First-principles data

When the La$_3$ZrSb$_5$(11$\bar{2}$0) surface in No. 193 is calculated with r²SCAN+rVV10, the work function is 3.51 eV.
When the Sr$_4$CdTl$_3$(116) surface in No. 139 is calculated with PBEsol, the work function is 3.03 eV.
We ran r²SCAN on the WGe$_2$(001) surface in No. 139 and found that its work function is 4.58 eV.
We ran r²SCAN on the hcp Pd(10$\bar{1}$0) surface and found that its work function is 5.09 eV. Measurements on Pd (Fm-3m) find a work function of 5.1 eV (approximate value, as contact metal).
When the Dy$_4$GaS$_2$(012) surface in No. 63 is calculated with r²SCAN, the work function is 3.66 eV.
When the ScTaN$_2$(10$\bar{1}$0) surface in No. 194 is calculated with r²SCAN, the work function is 3.36 eV.
We ran r²SCAN on the (221) surface of A15 Mo3Ge in Pm-3n and found that its work function is 4.17 eV.
When the Ca$_4$In$_3$Ge$_4$(11$\bar{2}$) surface in No. 12 is calculated with r²SCAN+rVV10, the work function is 3.72 eV.